DFT results

We ran r²SCAN+SOC on TiZrCN [R3m] (on the lattice of HfZrCN) and found that its theoretical band gap is 0.00 eV. We ran mBEEF on tetragonal scandium niobate [I4₁/a] and found that its electron effective mass is 1.90 electron masses. When tetragonal HfScTi₂P₂ [P4mm] is calculated with GAM, the volume is 15.6 Å³ per atom. We ran DFT (PBEsol) on Hg2Pb2AsP2Sb [C2] and found that its theoretical band gap is 0.00 eV. When cubic LiNbOsSn [F4̄3m] is calculated with DFT-LDA, the bulk modulus is 191 GPa. We ran DD-r²SCANH on monoclinic Mg₂Nb₂S₇ [C2/m] and found that its theoretical band gap is 1.53 eV. We ran DFT (r2SCAN) on orthorhombic NbSi [Cmcm] (remark: without LO-TO splitting) and found that its highest zone-center phonon is 462 cm⁻¹. We ran r²SCAN+rVV10 on trigonal NaLiBe₂Bi₂ [P3̄m1] (remark: doubtful: it includes the strain energy of another functional's geometry) and found that its formation energy is -0.10 eV per atom. We ran DFT (r2SCAN) on orthorhombic Rh₅Zn [Cmmm] and found that its formation energy is -0.08 eV per atom. We ran DFT (r2SCAN) on monoclinic Au₂AgNiIn₂ [C2] (+3% biaxial strain in the (010) plane) and found that its lattice constant a is 9.258 Å, its lattice constant b is 5.096 Å, its lattice constant c is 5.481 Å, its density is 11.77 g/cm³, its mean distance to the nearest neighbour is 2.659 Å and its shortest distance from Au to its first shell of neighbours is 2.616 Å. We ran DFT (r2SCAN) on PrAuPb [P63mc] (remark: doubtful: the cell isn't fully relaxed) and found that its density of states within about 0.2 eV of the Fermi level is 1.468 states/eV per atom, its spin polarisation near the Fermi level is 88.59 % and its largest spin moment on one atom is 2.188 μB. We ran HLE17 on monoclinic YSc₂Cu₃O₆ [C2/m] (remark: doubtful) and found that its hole mass (harmonic mean over directions) is 5.382 m_e.